{"compound": "Sr3Ag2Ga7", "space_group": "C2/m, No. 12", "method": "r2SCAN", "electronic density of states near the Fermi level (within about 0.4 eV) [states/eV per atom]": 0.358}
{"compound": "ordered Ta0.5Nb0.5N", "space_group": "Imm2, No. 44", "method": "LDA", "remark": "doubtful: it includes the strain energy of another functional's geometry", "formation enthalpy [eV atom⁻¹]": -1.55}
{"compound": "BaZnAl3", "space_group": "I-4m2, No. 119", "method": "MACE-MPA-0 (machine-learned potential)", "modulus of rigidity (Hill average) [GPa]": 27.28, "modulus of elasticity (Hill average) [GPa]": 69.10, "second-order elastic constant C11 [GPa]": 87.64, "second-order elastic constant C12 [GPa]": 16.79, "second-order elastic constant C13 [GPa]": 39.21, "second-order elastic constant C33 [GPa]": 79.99}
{"compound": "Y2HfN3", "space_group": "I4/mmm, No. 139", "system": "neutral hafnium vacancy, 30-atom simulation cell", "method": "r2SCAN", "electronic density of states near the Fermi level (within about 0.4 eV) [states/eV per atom]": 0.103}
{"compound": "SrPd2GaSi", "space_group": "P4/nmm, No. 129", "system": "(100) surface, 6.4 Å thick film", "method": "PBEsol", "work function φ [eV]": 3.60}
{"compound": "Pd3Te2", "space_group": "R32, No. 155", "system": "(0001) surface, 10.6 Å thick film", "method": "PBEsol", "work function φ [eV]": 4.98}
{"compound": "Ti12PtIn3", "space_group": "P4/mmm", "system": "neutral Ti vacancy (site 4 of 5), 32-atom cell", "method": "SG4", "electronic density of states near the Fermi level (within about 0.4 eV) [states/eV per atom]": 1.432}
{"compound": "Hf2Co3Ge", "system": "(10-10)-oriented slab, roughly 9 angstroms thick, using the ordered phase's crystallographic axes, outermost cobalt atoms replaced by manganese", "method": "HSE06", "remark": "doubtful", "work function φ [eV]": 4.21}
{"compound": "La2FeGe4", "space_group": "Amm2, No. 38", "system": "(010) surface, 8.7 Å thick film", "method": "PBEsol", "magnetic moment per atom [Bohr magnetons per atom]": 0.11}
{"compound": "johachidolite CaAlB3O7", "system": "neutral oxygen vacancy (site 2 of 3), 48-atom supercell, referenced to the pure elements", "method": "HSE06", "ΔEf [eV]": 6.68}
{"compound": "ordered K0.25Na0.75CuS", "space_group": "C2/m, No. 12", "method": "HSE06", "computed electronic band gap [eV]": 1.42}
{"compound": "Hf5Ga2Sb", "space_group": "Fmmm, No. 69", "system": "substitutional tin on the antimony site, 1 of 4 replaced", "method": "PBEsol", "electronic density of states near the Fermi level (within about 0.4 eV) [states/eV per atom]": 0.970}